First-principles data

With r²SCAN, we obtain for SrMgZnAl$_{2}$ in #44 a ΔH$_{f}$ of -0.24 eV atom⁻¹.
Calculations on Sr$_{2}$CrAmO$_{6}$ in #14 with r²SCAN+U yield a minimum Cr–O interatomic distance of 1.99 Å, a minimum Am–O interatomic distance of 2.13 Å and a minimum Sr–O interatomic distance of 2.51 Å.
With r²SCAN+U, we obtain for MgMnAs2O7 in P21/c a zz component of the Mg electric-field-gradient tensor in its principal axis system of 0.63 ×10²¹ V/m², an EFG asymmetry parameter η at the Mg site of 0.97, a magnitude of the Mg quadrupole coupling constant of 3.04 MHz, a highest ν$_{NQR}$(Mg) of 0.808 MHz, a zz component of the Mn electric-field-gradient tensor in its principal axis system of 5.95 ×10²¹ V/m² and an EFG asymmetry parameter η at the Mn site of 0.09.
With r²SCAN+rVV10, we obtain for KTaSBr$_{4}$ in #5 a ΔE(VB1–VB2) of 0.02 eV.